Task: estimate the HSEsol result for the TiAg4(100) surface [I4/m] (16.1 Å film).
Answer: electronic DOS in a window of about ±0.2 eV centered on the Fermi energy 0.464 states/eV per atom

Task: estimate the vdW-DF2 result for a neutral Sn vacancy (site 2 of 2) in TiSn2PtSe8 [P1] (24-atom cell, from the pure elements) (remark: doubtful: it includes the strain energy of another functional's geometry).
Answer: formation energy E_f 1.3 eV

Q: What does PBEsol give for the Sc4Ge2O(100) surface [I4/mmm] (6.2 Å film)?
A: The workfunction is 3.4 eV.

Q: What does BLYP give for Ge_Ta (site 1 of 2) in BiTaO4 [P-1] (1 in 4) (remark: doubtful: it includes the strain energy of another functional's geometry)?
A: The ΔE_sub is 8.2 eV.

Q: What does r2SCAN give for the LaRhNiAl2(100) surface [P4/nmm] (4.3 Å film)?
A: The computed bandgap is 0.0 eV.

Q: What does PBEsol give for the Hf5Zn3(110) surface [P4/mmm] (6.8 Å film)?
A: The workfunction is 4.2 eV.

Q: What does r2SCAN give for CoSi63 [R3]?
A: The lattice parameter a is 18.77 Å and the cell length c is 11.41 Å.

Q: What does HSE06 give for Na2ZnSnS4 [I-42m] (remark: doubtful)?
A: The direction-averaged hole mass mh (harmonic mean) is 1.612 m₀.

Task: estimate the r²SCAN+D3(BJ) result for a two-dimensional crystal of MgSn2O3 [Pmm2] (2 layers) (remark: doubtful).
Answer: E_vac − E_VBM 3.4 eV

Task: estimate the HSE06 result for Al substituting for Hg in Ag2HgSiSe2Te2 [C2] (1 in 4).
Answer: computed widest band gap in the vicinity of the Fermi level 0.476 eV and computed energy of the lowest unoccupied state relative to the highest occupied state 0.000 eV

Task: estimate the HSE06 result for As substituting for Se (site 3 of 3) in MgCd3Se3Te [P3m1] (1 in 12).
Answer: computed widest band gap in the vicinity of the Fermi level 1.399 eV and computed energy of the lowest unoccupied state relative to the highest occupied state 0.000 eV

Q: What does r2SCAN give for Rh_Ti[0] in TiRh2Si [I4/mmm] (32-atom cell)?
A: The electronic DOS in a window of about ±0.4 eV centered on the Fermi energy is 0.435 states/eV per atom.

Task: estimate the PET-MAD-S 1.6 (machine-learned potential) result for BaBF5 [Amm2].
Answer: volume per atom 14 Å³ per atom

Q: What does r2SCAN give for the YTiNbIr2(100) surface [I-4m2] (6.5 Å film)?
A: The surface energy γ is 2.0 J m⁻².

Task: estimate the PBEsol result for Mn2Co3Al [Cmmm].
Answer: lowest zone-centre optic mode frequency (negative when imaginary) 146.8 cm^-1

Task: estimate the r2SCAN result for a film, in (001) orientation, of Mg5TiIr6 (about 13 Å thick ({110} on the underlying cubic axes), with Zn for the outermost Mg).
Answer: workfunction 4.4 eV

Q: What does r²SCAN+SOC give for Ge_Nb in WC-type NbN (1 in 18)?
A: The ΔE_sub is 5.1 eV.

Q: What does rVV10 give for Fe_Sn (3-fold site) in Sn3O4 [P2_1/c] (1 in 12)?
A: The net spin magnetic moment per cell is 4 μ_B and the highest spin moment of any atom is 3.171 μ_B.

Task: estimate the r2SCAN result for SrSnGeO5 [C2/c].
Answer: lattice parameter a 6.917 Å, unit-cell edge length b 9.322 Å and cell length c 7.319 Å

Task: estimate the r2SCAN result for a film, in (101) orientation, of Mn2Co4Ga2C (about 8 Å thick (on the ordered crystal's own axes)).
Answer: net magnetic moment μ 1.3 μ_B/atom

Q: What does HSE06 give for Vac_Nb[0] in Sr3HfNb2O9 [P4/mmm] (30-atom cell, from the pure elements) (remark: doubtful: it includes the strain energy of another functional's geometry)?
A: The formation energy E_f is 5.9 eV.

Q: What does r2SCAN give for the Zr5C4N(010) surface [Immm] (9.3 Å film)?
A: The surface energy γ is 1.7 J m⁻².

Q: What does PBEsol+D3 give for a two-dimensional crystal of InAlS2Se [Cmc2_1] (2 layers)?
A: The E_vac − E_VBM is 6.6 eV.

Q: What does MACE-MPA-0 (machine-learned potential) give for SrCaMg4As2P2 [Cmmm]?
A: The volume per atom is 23 Å³ per atom.